First-principles data

triclinic TiMg4N4 (P-1) by r²SCAN => density 3.13 g/cm³, energy above competing phases 34 meV/atom, cohesive energy 4.58 eV/atom
NbRh5 (Cmmm) by r²SCAN => density 11.79 g/cm³, energy above competing phases 12 meV/atom, cohesive energy 5.98 eV/atom, states at Fermi level 0.73 per eV per atom
tetragonal Y2Sr3O6 (I4/mmm) by r²SCAN => density 4.74 g/cm³, energy above competing phases 179 meV/atom, cohesive energy 6.00 eV/atom
Ba2Ca2Sb2O (I4/mmm) by r²SCAN+rVV10 => density 4.86 g/cm³, energy above competing phases -50 meV/atom, cohesive energy 4.39 eV/atom
hexagonal Ir3SrGe2 (P6/mmm) by r²SCAN => density 12.63 g/cm³, energy above competing phases 45 meV/atom, cohesive energy 5.71 eV/atom, states at Fermi level 0.39 per eV per atom
cubic CdK6F8 (Fm-3m) by r²SCAN => density 2.83 g/cm³, energy above competing phases 3 meV/atom, cohesive energy 3.72 eV/atom
tetragonal CoV2Ti2 (I4/mmm) by r²SCAN => density 6.12 g/cm³, energy above competing phases 18 meV/atom, cohesive energy 4.84 eV/atom, states at Fermi level 1.08 per eV per atom
cubic MgCr2O4 (magnesium chromite) (Fd-3m) by r²SCAN => density 4.42 g/cm³, energy above competing phases -48 meV/atom, cohesive energy 5.50 eV/atom; vs experiment: density = 4.415 g/cm³ (cubic spinel, specific gravity)
monoclinic Na2CN2 (disodium cyanamide) (C2/m) by r²SCAN => density 2.24 g/cm³, energy above competing phases -161 meV/atom, cohesive energy 4.45 eV/atom
WC-type vanadium nitride by r²SCAN => density 6.36 g/cm³, energy above competing phases -188 meV/atom, cohesive energy 6.09 eV/atom, states at Fermi level 0.10 per eV per atom; vs experiment: VN (cubic, Fm-3m): cohesive energy = 6.24 eV per atom (atomization enthalpy at 298 K, thermochemical cycle); VN (face-centred cubic, Fm-3m): density = 6.13 g/cm³
MnFe2Al3 (P4/mmm) by PBEsol => density 5.78 g/cm³, energy above competing phases 27 meV/atom, states at Fermi level 0.79 per eV per atom
CuFeO(PO4) (Pnma) by r²SCAN => density 4.41 g/cm³, energy above competing phases -11 meV/atom, cohesive energy 5.06 eV/atom
tetragonal NiLaAs2 (P4/nmm) by r²SCAN+rVV10 => density 7.14 g/cm³, energy above competing phases 66 meV/atom, cohesive energy 4.83 eV/atom, states at Fermi level 0.85 per eV per atom
rhombohedral PbRh4Mg3 (R-3m) by r²SCAN => density 9.22 g/cm³, energy above competing phases 2 meV/atom, cohesive energy 4.17 eV/atom, states at Fermi level 0.34 per eV per atom
rhombohedral Sc2MnNiO6 (R3) by r²SCAN+U => density 4.72 g/cm³, energy above competing phases 75 meV/atom
orthorhombic Sn2TiO6 (Pbcn), no spin by r²SCAN => density 6.23 g/cm³, cohesive energy 5.47 eV/atom
CuMg2GaS4 (I-4) by r²SCAN => density 3.13 g/cm³, energy above competing phases 34 meV/atom, cohesive energy 3.91 eV/atom
hexagonal InErO3 by HSE06 => density 8.02 g/cm³, energy above competing phases 11 meV/atom
CuMg3O4 (I4/mmm) by r²SCAN => density 4.50 g/cm³, energy above competing phases 44 meV/atom, cohesive energy 4.93 eV/atom
cubic Mo2MgO4 (Fd-3m) by r²SCAN+U+rVV10 => density 5.54 g/cm³, energy above competing phases 6 meV/atom
orthorhombic Pt7Mn3 (Cmmm) by r²SCAN => density 17.01 g/cm³, energy above competing phases 6 meV/atom, cohesive energy 5.50 eV/atom, states at Fermi level 0.60 per eV per atom
cubic Al2RhLi (Fm-3m) by r²SCAN => density 5.05 g/cm³, energy above competing phases -30 meV/atom, cohesive energy 4.29 eV/atom, states at Fermi level 0.35 per eV per atom
Ti2TaSn (Cmcm) by r²SCAN => density 9.17 g/cm³, energy above competing phases -9 meV/atom, cohesive energy 5.45 eV/atom, states at Fermi level 0.86 per eV per atom
Sr2SiO4 (P-3m1) by r²SCAN => density 3.86 g/cm³, energy above competing phases 187 meV/atom, cohesive energy 5.91 eV/atom; vs experiment: Sr2SiO4 (phase not stated): density = 4.5 g/cm³
rhombohedral Al4Ir2Mn (R-3m) by r²SCAN => density 8.72 g/cm³, energy above competing phases -63 meV/atom, cohesive energy 5.40 eV/atom, states at Fermi level 0.26 per eV per atom
Cu2SiTe3 (Cc) by r²SCAN+rVV10 => density 5.82 g/cm³, energy above competing phases 21 meV/atom, cohesive energy 3.52 eV/atom; vs experiment: Cu2SiTe3 (cubic): density = 5.47 g/cm³ (possibly tetragonal)
ThUC2 (R-3m) by r²SCAN => density 12.15 g/cm³, energy above competing phases -17 meV/atom, cohesive energy 7.02 eV/atom, states at Fermi level 0.46 per eV per atom
stillwellite-type calcium borophosphate by r²SCAN => density 3.16 g/cm³, energy above competing phases -7 meV/atom, cohesive energy 6.10 eV/atom; vs experiment: density = 3.15 g/cm³ (trigonal, X-ray density)
ThAl3 (P63/mmc) by r²SCAN => density 6.12 g/cm³, energy above competing phases -36 meV/atom, cohesive energy 4.61 eV/atom, states at Fermi level 0.55 per eV per atom; vs experiment: density = 6.141 g/cm³ (X-ray density)
tetragonal NbAgF6 (P42/mcm) by r²SCAN+rVV10 => density 4.59 g/cm³, energy above competing phases -57 meV/atom, cohesive energy 4.78 eV/atom
Ag3TaSe4 (P-43m) by r²SCAN+rVV10 => density 5.85 g/cm³, energy above competing phases 11 meV/atom, cohesive energy 4.01 eV/atom
AlIr2O6 (P321) by r²SCAN => density 9.49 g/cm³, energy above competing phases 56 meV/atom, cohesive energy 5.39 eV/atom, states at Fermi level 0.44 per eV per atom